Compound & Space group & System & Method & Remark & Result \\
\hline
orthorhombic WTi₃O₈ & Immm, orthorhombic & (010) surface plane, 9.8 Å film & PBEsol & - & net spin moment 0.1 μB/atom \\
YZnSbO & P4/nmm & (100) surface, 6.1 Å film & r²SCAN & doubtful & work function φ 3.1 eV \\
orthorhombic V₄WRu & Cmmm, orthorhombic & - & MACE-MPA-0 (machine-learned potential) & - & B0 253 GPa \\
tetragonal Mg₂CuAl & P4mm, tetragonal & (110) surface plane, 4.2 Å film & PBEsol & - & average DOS within approximately ±0.2 eV of the Fermi level 0.586 states/eV per atom \\
trigonal YZr₃Al₈ & P3m1, trigonal & - & HSE06 & - & average DOS within approximately ±0.4 eV of the Fermi level 0.314 states/eV per atom \\
monoclinic Na₂ZnPH & P2₁/m, monoclinic & (010) surface plane, 9.9 Å film & LDA & - & CBM depth below vacuum 2.7 eV \\
tetragonal TiNbRh₆In₄ & I4/mmm, tetragonal & - & optB88-vdW & doubtful: it includes the strain energy of another functional's geometry & formation enthalpy -0.4 eV atom⁻¹ \\
alpha-tellurium dioxide & - & (101) surface plane, 12.2 Å film & HSE06 & - & valence band maximum below the vacuum level 6.9 eV \\
rhombohedral potassium azide (KN₃) & R-3m, rhombohedral & - & N12-SX & - & calculated minimum direct energy gap 5.750 eV \\
tetragonal La₂Ni₄AuSb₃ & P-4m2, tetragonal & Ag-for-Au substitution (Ag_Au), 1 in 4 & PBEsol & - & average DOS within approximately ±0.4 eV of the Fermi level 0.584 states/eV per atom \\
Ca2Au2AsSb & P3m1 & (11-20) surface, 9.0 Å film & HSE06 & doubtful: it includes the strain energy of another functional's geometry & surface energy 0.5 J m-2 \\
orthorhombic NbTe₃ & Cmcm, orthorhombic & - & r2SCAN+D3(BJ) & - & cell volume per atom 26 A^3/atom \\